First-principles data

| crystal | symmetry | system | method | remark | result |
|---|---|---|---|---|---|
| ferroelectric orthorhombic HfO2 | - | Lu substituting for Hf (Lu_Hf), charge 0, spin 1/2, about C1 symmetry, nucleus: Hf with 7 O at 2.03 to 2.24 Å, 2.24 Å from the atom with the most spin | HSE06 | a lower, rearranged state exists; the defect's images may have set the spin's place; the electron may be partly the host's own | N↑ − N↓ in the atom's Voronoi cell -0.004 electrons; d contribution to the site's PAW-sphere spin magnetisation -0.004 electrons |
| 4H-SiC | P6_3mc | B–Mg complex (B_C–Mg_Si), 4H polytype, charge 0, spin 1/2, on the hexagonal site of Si and the quasi-cubic site of C, about C1 symmetry, nucleus: Si with 4 C at 1.86 to 1.89 Å, 1.86 Å from the atom with the most spin, the higher in isotropic coupling's size of 2 such | DD-PBE0 on HSE06 geometries | this charge is never the stable one | N↑ − N↓ in the atom's Voronoi cell 0.005 electrons |